r²SCAN predicts that an O atom (bonded to 1 In, 1 Ga and 2 Zn; 3.46 Å from the defect) at an O vacancy holding one H (charge -1; as H on metal; the missing O was bonded to 1 In, 1 Ga and 1 Zn; nearest metals Zn at 1.5 Å, Ga at 1.9 Å, In at 2.2 Å, Zn at 2.7 Å and In at 3.1 Å) in amorphous InGaZnO4 of low density (5.24 g/cm³) (remark: not checked against measurements; a learned potential made the glass; metals trap two of the electrons, and in HSE06 such forms are almost never as stable as charge +1; without the cell's charged background, about 0.2 eV higher per unit of positive charge; with the core hole its sign may differ) has an O 1s binding energy shift in the initial-state approximation, relative to the O mean in the pristine film of 0.05 eV and an O 1s BE shift (initial state only, same atom, defective minus pristine) of -0.46 eV.